DFT results

Ge3SiSn (Cm, #8), neutral Si vacancy defect (Vac_Si) (site 2 of 2), 30-atom supercell / r²SCAN / average displacement of first-nearest-neighbor atoms away from the defect site: -0.204 Å / maximum change in position of a host atom: 0.448 Å
Ga4N3P (I-42m, #121), neutral N vacancy defect (Vac_N) (site 2 of 2), 32-atom supercell / r²SCAN / average displacement of first-nearest-neighbor atoms away from the defect site: -0.009 Å / maximum change in position of a host atom: 0.168 Å
W6IrCo intermetallic (Pm-3, #200), neutral Ir on the W site (Ir_W), 32-atom supercell / r²SCAN / average displacement of first-nearest-neighbor atoms away from the defect site: -0.003 Å / maximum change in position of a host atom: 0.030 Å
Sn4Bi2P (R-3m), neutral Sn vacancy (3-fold site), 28-atom cell / r²SCAN / average displacement of first-nearest-neighbor atoms away from the defect site: 0.170 Å / maximum change in position of a host atom: 0.176 Å
Ta3Nb2Au intermetallic (P4/mmm, #123), neutral Nb on the Ta site (Nb_Ta) (next to 4 Au, 4 Nb and 6 Ta), 24-atom supercell / r²SCAN / average displacement of first-nearest-neighbor atoms away from the defect site: 0.005 Å / maximum change in position of a host atom: 0.030 Å
Hf2WTiO8 (hafnium tungsten titanium oxide) (C2, #5), neutral O vacancy defect (Vac_O) (next to 1 Hf, 1 Ti and 1 W), 36-atom supercell / r²SCAN / average displacement of first-nearest-neighbor atoms away from the defect site: -0.049 Å / maximum change in position of a host atom: 0.264 Å
NbRu5NiAl5 intermetallic (I-4m2, #119), neutral Al vacancy defect (Vac_Al) (site 1 of 3), 24-atom supercell / r²SCAN / average displacement of first-nearest-neighbor atoms away from the defect site: -0.017 Å / maximum change in position of a host atom: 0.046 Å
VNiGa intermetallic (I4mm, #107), neutral vanadium on the Ni site, 27-atom supercell / r²SCAN (remark: doubtful) / average displacement of first-nearest-neighbor atoms away from the defect site: 0.031 Å / maximum change in position of a host atom: 0.039 Å
AlSnS2 (aluminum tin sulfide) (R-3m, #166), neutral S vacancy defect (Vac_S), 28-atom supercell / r²SCAN / average displacement of first-nearest-neighbor atoms away from the defect site: 0.269 Å / maximum change in position of a host atom: 0.269 Å
LiO (lithium oxide) (P-6m2, #187), neutral Li vacancy defect (Vac_Li) (site 2 of 2), 48-atom supercell / r²SCAN / average displacement of first-nearest-neighbor atoms away from the defect site: 0.092 Å / maximum change in position of a host atom: 0.120 Å
BrCl2NbO (C2, #5), neutral Nb vacancy defect (Vac_Nb), 30-atom supercell / rVV10 (remark: doubtful: the result may have an error that comes from the set-up or the analysis) / average displacement of first-nearest-neighbor atoms away from the defect site: -0.152 Å
Rb2CoNi2S4 (rubidium cobalt nickel sulfide) (Fmmm, #69), neutral Ni on the Co site (Ni_Co), 36-atom supercell / r²SCAN / average displacement of first-nearest-neighbor atoms away from the defect site: -0.008 Å / maximum change in position of a host atom: 0.016 Å